DFT results

According to PBEsol, the V3Cr4(11-20) surface (space group R3m) (4.0 Å thick film) has a DOS near E_F (about ±0.2 eV) of 1.485 states/eV per atom.

According to HISS+SOC, the LaPdSb2(100) surface (space group P4/nmm) (4.5 Å thick film) (remark: doubtful) has a DOS near E_F (about ±0.2 eV) of 0.346 states/eV per atom.

At the HISS+SOC level, a thin (100)-oriented layer of BaNi2Si (roughly 10 Å in thickness, outermost Ba sites occupied by Ca) shows a DOS near E_F (about ±0.2 eV) of 0.276 states/eV per atom.

At the SCAN+rVV10 level, Mg3ZnIn (space group C2/m) (remark: doubtful) shows a DOS near E_F (about ±0.2 eV) of 0.317 states/eV per atom.

According to LDA+U, the (010) surface of güggenite (MgCu2O3) (18.7 Å thick film) has a DOS near E_F (about ±0.2 eV) of 0.435 states/eV per atom.

According to OFR2, SrMgAu2Ga2 (space group P-3m1) has a DOS near E_F (about ±0.2 eV) of 0.346 states/eV per atom.

At the PBEsol level, the YNiCu(100) surface (space group Pmma) (10.0 Å thick film) (remark: doubtful) shows a DOS near E_F (about ±0.2 eV) of 0.703 states/eV per atom.

According to HSE06, a thin (10-10)-oriented layer of Zr6CO2 (approximately 15 Å thick, indexed in the ordered unit cell, with S on the outermost O sites) has a DOS near E_F (about ±0.2 eV) of 0.593 states/eV per atom.